HSE06 hybrid DFT run on β-Ga2O3 [C2/m], C on O's site next to N on O's site, in its lowest form at each charge (remark: its two charges lie on unlike sites or axes; not checked against measurements) finished: transition level ε(-1/+1) measured from the VBM = 2.70 eV, dε(+1/-1)/dP, referenced to the VBM = -1 meV/GPa, pressure dependence of the (+1/-1) level depth below EC, d(EC − ET)/dP = 47 meV/GPa
optB88-vdW//rev-vdW-DF2 run on the reaction CH3C(CH2)CH3* → CH3C(CH2)CH2* + H* on N/Ti-terminated TiN(100) (remark: not checked against measurements) finished: energy of reaction with all species adsorbed separately = 0.37 eV
r²SCAN+rVV10 run on C2H4 adsorbed on amorphous SiO2 with 4.1 Si-CH3 per nm², coverage 0.69 per nm², intact (remark: one small patch, and a learned potential made the glass; at best metastable, as a reacted form is lower in r2SCAN+rVV10) finished: E_def,surf = 0.00 eV, ΔE_def of the adsorbate = 0.00 eV, interaction energy between the distorted adsorbate and distorted surface = -0.32 eV, nonlocal dispersion component of E_ads = -0.18 eV, zero-point vibrational energy difference upon adsorption = 0.03 eV, highest harmonic wavenumber of the adsorbate = 3216 cm⁻¹
r²SCAN+rVV10 run on a-Al2O3 with a surface OH coverage of 7.2 per nm², tetrakis(dimethylamido)hafnium adsorbed on a full inhibitor layer of (dimethylamino)trimethylsilane (bound by SiMe3(NMe2) + H* → SiC3H9* + C2H7N; 2.7 per nm²), surface cell area 1.11 nm² (remark: not checked against measurements; one patch of a glass that a learned potential made; the slab has a lower form) finished: E_ads of the molecule (negative = bound) = -0.80 eV
optB88-vdW//rev-vdW-DF2 run on Al-Ta compound Al3Ta [I4/mmm, #139], (213) slab, outer planes as cut: Al/Al/Ta/Al at depths of 0.0/0.4/0.7/1.1 Å, axes: 3.8 × 3.8 × 8.6 Å (remark: not checked against measurements) finished: work function = 4.35 eV; vs expt.: Al3Ta (phase not stated): work function = 3 eV (1500 K, approximate)
r²SCAN + Boltzmann transport with electron-phonon scattering run on hexagonal VB2 (remark: this method missed its lab check) finished: electrical resistivity due to phonon scattering at 295 K, current along a = 9.00 μΩ cm, phonon-limited electrical resistivity along c at 295 K = 6.29 μΩ cm, phonon-limited ρ (295 K, from direction-averaged σ) = 7.87 μΩ cm, electron mean free path at 295 K, ρλ/ρph = 9.17 nm
r2SCAN meta-GGA run on 4H-SiC [P63mc, #186], O–N complex (O_i–N_i), 4H polytype, charge -1, Cs symmetry, local vibrational mode: the 4th highest of 5, mostly of atoms other than the defect's N and O (remark: may lie within the host's longitudinal optical band) finished: mode KE fraction on one C (1.42 Å from defect N) = 0.75, squared amplitude of the normalized mass-weighted eigenvector on a nearby Si atom (larger value of 2 such atoms) = 0.09, normalised kinetic energy distribution (KED) weight of the Si atom contributing less to the mode out of 2 nearby = 0.09
DD-PBE0 on HSE06 geometries run on InGaZnO4 [P2/m], Au on Ga's site, Ga and Zn ordered in rows, charge +1, spin 1/2, about Cs symmetry, nucleus: In with 6 O at 2.13 to 2.23 Å, 4.85 Å from the atom with the most spin, mean of 2 alike (remark: the sign means little, as η is near 1) finished: indium-115 quadrupole coupling constant eQV_zz/h = 160 MHz
PBE0-D3(BJ)//ωB97X-D3(BJ) run on gas-phase dissociative electron attachment e⁻ + ZrEtCl3 → ZrEtCl2 + Cl⁻ (remark: not checked against measurements) finished: thermodynamic threshold (T = 0 K) = 1.50 eV
r2SCAN meta-GGA run on Cu [Fm-3m, #225], substitutional Ti-P pair (both on Cu sites), separated by 4.45 Å, their lattice sites by 4.37 Å, 2 host atoms adjacent to both, 108-site supercell finished: V_rel(pair) − ΣV_rel(isolated defects) = 0.1 Å³, maximum host-atom displacement = 0.05 Å, net Bader charge of titanium = 1.39 e, closest Ti-Cu contact = 2.55 Å, displacement of Ti from the ideal lattice site = 0.03 Å, net Bader charge of phosphorus = -0.57 e
unimolecular rate theory on r²SCAN-D4//PBE0-D3(BJ) run on gaseous RuF3, 10 Pa in 100 Pa of N2 (remark: the same calculation in ωB97M-V missed its lab check on main-group rates; spin-orbit coupling is treated only roughly) finished: log10(k_max / s⁻¹) for total one-step unimolecular decomposition at 100 °C, with k_max an upper bound = -34.1, log10(k_max / s⁻¹) for total one-step unimolecular decomposition at 200 °C, with k_max an upper bound = -24.3, log10(k_max / s⁻¹) for total one-step unimolecular decomposition at 300 °C, with k_max an upper bound = -18.0, log10(k_max / s⁻¹) for total one-step unimolecular decomposition at 400 °C, with k_max an upper bound = -13.6
HSE06 hybrid DFT run on C on O's site in a stack of amorphous HfO2 between W(110) electrodes with 6.2 more O per nm², 1.0 Å from the electrode's outer plane at interface 1, at a site bonded to 1 Hf + 2 W, 8.8×10¹³ per cm² (remark: one site in one model; not checked against measurements) finished: energy to form the defect with electrons exchanged at the electrode Fermi level and atoms with graphite and free O2 molecules = 4.03 eV
r²SCAN+rVV10 run on (Al,Nb)-codoped Hf0.5Zr0.5O2 in the non-polar Pbcn phase, with Al on 12.5% and Nb on 12.5% of cation sites, fully relaxed, single Hf12Zr12Al4Nb4O64 SQS finished: mean net Bader charge of Al = 2.60 e, mean net Bader charge of Hf = 2.73 e, mean net Bader charge of Zr = 2.70 e, mean net Bader charge of Nb = 2.89 e, mean net Bader charge of O = -1.36 e
r²SCAN+rVV10 run on rutile TiO2 with 1 Ca_Ti and 1 V_O per 8-f.u. cell, lowest-energy configuration found, relaxed to zero stress, space group Cm (remark: not checked against measurements) finished: ECoN(Ca) = 5.9, maximum displacement d_max of Ca from its ideal site = 0.19 Å, maximum displacement d_max of O from its ideal site = 0.40 Å
r²SCAN with spin–orbit coupling + Boltzmann transport with a constant mean free path run on lutetium copper germanide Lu3Cu4Ge4 [Immm, #71], crystal structure from r²SCAN, cell edges a, b, c in order of increasing length (remark: the same calculation in r2SCAN missed its lab check; so anisotropic that a polycrystal's value can lie far from the mean) finished: 1/(e·abs(mean RH)) at 295 K = 0.904 ×10²² cm⁻³, Hall mobility at 295 K normalized to a 1 nm mean free path = 2.31 cm²/Vs
r2SCAN meta-GGA run on Cu substituting for Al at the coincidence interface of Al-terminated θ-CuAl2(001) with O-terminated α-quartz SiO2(0001), lowest-energy position, area per antisite 1.08 nm², commensurate at 3:5 surface cells, twist angle of 15°, in-plane strains of 3.5% and -0.4% in SiO2 (remark: an idealized interface, with no sites tried inside the SiO2; the partner has distorted; a lower structure may exist) finished: shortest Cu-Al bond length at the antisite atom = 2.43 Å, minimum Cu-Cu interatomic distance measured from the antisite atom = 2.48 Å, shortest Cu-O bond length at the antisite atom = 3.29 Å, Bader atomic charge, Cu antisite atom = -1.70 e, volume of the Voronoi cell centered on the antisite Cu atom = 15.3 Å³
r2SCAN meta-GGA run on w-AlN, H–Ga complex (H_i–Ga_Al), charge +1, Cs symmetry, local vibrational mode: the only one, mainly a stretch of N-H (remark: the structure may be metastable in r2SCAN) finished: Δω_harm (H→D at the defect) = -976.9 cm⁻¹, harmonic H/D frequency ratio with the defect's H replaced by D = 1.375, Δω_harm (¹⁴N → ¹⁵N at an N site 1.01 Å from the defect H) = -6.7 cm⁻¹
transition-state theory on r²SCAN+rVV10 run on a-HfO2 with a surface OH coverage of 6.7 per nm², reaction O-H* + SiMe3(NMe2) → O-SiMe3* + HNMe2 (SiMe3(NMe2) = (dimethylamino)trimethylsilane), cell footprint 1.19 nm², gas pressure set to 10 Pa (remark: this method missed its lab check on sticking probabilities; one patch of a glass that a learned potential made; other bonds change too) finished: log10 of the net turnover frequency in s⁻¹ at 150 °C, neglecting competing reactions = 0.0, log10 of the net turnover frequency in s⁻¹ at 250 °C, neglecting competing reactions = -0.6, log10 of the net turnover frequency in s⁻¹ at 350 °C, neglecting competing reactions = -1.1, log10 of the net turnover frequency in s⁻¹ at 450 °C, neglecting competing reactions = -1.4
PBEsol ΔSCF on r²SCAN+rVV10 geometries run on W(110) (clean surface), surface W atom (bonded to 10 W, and to O and C of the adsorbate; 0.2 Å above the adsorbate-free surface's top heavy atom) beside intact adsorbed CO2, θ = 0.88 nm⁻² (remark: its lab check passed, but had no case like this; at best metastable, as a reacted form is lower) finished: tungsten 4f7/2 electron binding energy below the Fermi level after calibration against a single experimental peak = 31.58 eV, tungsten 4f7/2 core-electron binding energy shift (ΔCEBE) from the same level in the substrate = 0.19 eV
B2GP-PLYP-D3(BJ)//ωB97X-D3(BJ) run on cleavage of the RhBr–O bond in gas-phase RhOBr (remark: not checked against measurements) finished: D_0 = 4.04 eV
r²SCAN+rVV10 run on anatase TiO2 with 1 La for Ti and 1 Sb for Ti in 8 formula units, lowest arrangement found, stress-free, space group P1, the ideal anatase cell's axes a ≤ b (remark: not checked against measurements) finished: lattice parameter a = 3.781 Å, b-axis lattice constant = 3.861 Å, unit cell parameter c = 10.433 Å, formula unit volume Vfu = 38.07 Å³, largest deviation of α, β or γ from 90° = 0.7 deg
detailed balance with unit sticking on rev-vdW-DF2 run on SiH3Cl adsorbate on the Si termination of TiSi(210) (axis convention b < c < a) (remark: this method missed its lab check on binding energies) finished: log10 k_des(200 °C) in s⁻¹ = 2.0, log10 k_des(300 °C) in s⁻¹ = 4.6, log10 k_des(400 °C) in s⁻¹ = 6.4
HSE06 on r²SCAN+rVV10 geometries run on tetragonal (P42/nmc) ZrO2 with Si on 12.5% of the cation sites, the dopants occupying adjacent cation planes in turn, normal to the c axis of the polar phase, Zr28Si4O64 cell at its equilibrium lattice parameters (remark: not checked against measurements) finished: calculated band gap (counting any defect levels) = 5.66 eV
r²SCAN+rVV10 run on one Mn atom on free-standing graphene with a Stone-Wales defect, at the transition state for passing through finished: distance from the sheet's mid-plane = 1.00 Å, Mn Bader charge = 1.14 e, Hirshfeld magnetic moment of Mn = 2.67 μB, M_tot = 3 μB, shortest Mn–C distance d_min = 1.89 Å, deformation energy of the sheet = 7.19 eV